We ran r²SCAN on hexagonal Zr₂Sn (No. 189) and found that its heat of formation is -0.53 eV per atom.

When La2CuTe (R-3m) is calculated with r²SCAN, the heat of formation is -0.87 eV per atom.

We ran r2SCAN+U+rVV10 on rhombohedral BiTi(PO₄)₃ (No. 148) and found that its heat of formation is -2.29 eV per atom.

We ran r2SCAN+rVV10 on Rb2CeS3 (C2/m) and found that its heat of formation is -1.81 eV per atom.

When triclinic Ca₁₃Pb₂Ti₁₅Tc₂O₄₈ (No. 1) is calculated with r²SCAN, the heat of formation is -3.17 eV per atom.

When Mn3In3TiSbO12 (P213) is calculated with r2SCAN+U, the heat of formation is -2.11 eV per atom.

We ran r²SCAN on Ba2SrMgSi2O8 (P-3m1) and found that its heat of formation is -3.19 eV per atom.

We ran r²SCAN on trigonal Ru₃Pt (No. 164) and found that its heat of formation is 0.02 eV per atom.